Computed values

Calculations on an O atom (bonded to 1 In and 2 Zn at 1.85 to 2.12 Å) in low-density a-InGaZnO4 (ρ = 5.24 g/cm³) (no defects, quench #1) with HSE06 on r²SCAN geometries (remark: such values missed their lab check; a learned potential made the glass) yield a ¹⁷O quadrupole coupling C_Q (eQV_zz/h) of 4.76 MHz. With LAK on r²SCAN geometries, we obtain for an O atom (bonded to 2 Ga and 2 Zn; to 2 Ga and 1 Zn without the defect; 3.43 Å from the defect) at an O vacancy (charge +2; the missing O was bonded to 1 Ga and 3 Zn; nearest metals Zn at 2.0 Å, Zn at 2.5 Å, Zn at 2.7 Å, Ga at 2.8 Å and Ga at 3.1 Å) in amorphous mixed oxide of indium, gallium and zinc in the atomic proportions 1:3:6 (remark: such values missed their lab check; a learned potential made the glass; includes a lasting rearrangement of the glass) a ¹⁷O quadrupole coupling C_Q (eQV_zz/h) of 3.46 MHz. With DFT-r2SCAN, we obtain for an O atom (bonded to 4 In; 2.96 Å from the defect) at interstitial H (charge -1; as H on metal; nearest metals In at 1.8 Å, In at 1.9 Å, In at 3.2 Å, In at 3.3 Å and In at 3.4 Å) in amorphous In2O3 (a-In2O3) (remark: such values missed their lab check; a learned potential made the glass; usually not the lowest form at this charge; includes a lasting rearrangement of the glass) a ¹⁷O quadrupole coupling C_Q (eQV_zz/h) of 2.59 MHz and a quadrupolar asymmetry parameter η_Q of 0.85. With HSE06 on r²SCAN geometries, we obtain for an O atom (of a hydroxyl; neighbours In at 2.18 Å (which has 6 O), In at 2.23 Å (6 O), In at 2.30 Å (5 O); H at 0.994 Å; 0.99 Å from the defect) at interstitial H (charge -1; as a hydroxyl; nearest metals In at 2.7 Å, In at 2.7 Å, In at 2.7 Å, In at 2.8 Å and In at 2.9 Å) in amorphous indium gallium oxide with an atomic In:Ga ratio of 3:1 (remark: such values missed their lab check; a learned potential made the glass; it may ionize in a larger cell; metals trap two of the electrons, and in HSE06 such forms are almost never as stable as charge +1) a ¹⁷O quadrupole coupling C_Q (eQV_zz/h) of -4.17 MHz and a quadrupolar asymmetry parameter η_Q of 0.32. Calculations on an O atom (bonded to 3 In at 2.04 to 2.08 Å) in amorphous mixed oxide of indium, gallium and zinc in the atomic proportions 3:1:2 (no defects, quench #3) with HSE06 on r²SCAN geometries (remark: such values missed their lab check; a learned potential made the glass) yield a ¹⁷O quadrupole coupling C_Q (eQV_zz/h) of 4.46 MHz. Calculations on an O atom (bonded to 2 In and 1 Ga; 3.93 Å from the defect) at interstitial H (charge +1; as a hydroxyl; nearest metals Ga at 2.3 Å, Ga at 2.4 Å, Ga at 2.6 Å, Zn at 2.7 Å and In at 2.7 Å) in amorphous mixed oxide of indium, gallium and zinc in the atomic proportions 2:2:1 with HSE06 on r²SCAN geometries (remark: such values missed their lab check; a learned potential made the glass) yield a ¹⁷O quadrupole coupling C_Q (eQV_zz/h) of 5.84 MHz. With DFT-r2SCAN, we obtain for an O atom (bonded to 2 In and 1 Ga; 2.93 Å from the defect) at interstitial H (charge -1; as a hydroxyl; nearest metals Ga at 2.3 Å, In at 2.5 Å, In at 2.7 Å, In at 2.7 Å and In at 2.9 Å) in amorphous indium gallium oxide with an atomic In:Ga ratio of 1:1 (remark: such values missed their lab check; a learned potential made the glass; metals trap two of the electrons, and in HSE06 such forms are almost never as stable as charge +1) a ¹⁷O quadrupole coupling C_Q (eQV_zz/h) of 5.74 MHz and a quadrupolar asymmetry parameter η_Q of 0.27. Calculations on an O atom (bonded to 1 In, 1 Ga and 1 Zn; 3.04 Å from the defect) at an O vacancy holding one H (charge +1; as H on metal; the missing O was bonded to 1 Ga and 2 Zn; nearest metals Ga at 1.9 Å, Zn at 2.0 Å, Zn at 2.8 Å, Zn at 3.0 Å and Zn at 3.3 Å) in amorphous mixed oxide of indium, gallium and zinc in the atomic proportions 2:1:1 with HSE06 on r²SCAN geometries (remark: such values missed their lab check; a learned potential made the glass; the sign means little, as η is near 1) yield a ¹⁷O quadrupole coupling C_Q (eQV_zz/h) of 3.97 MHz.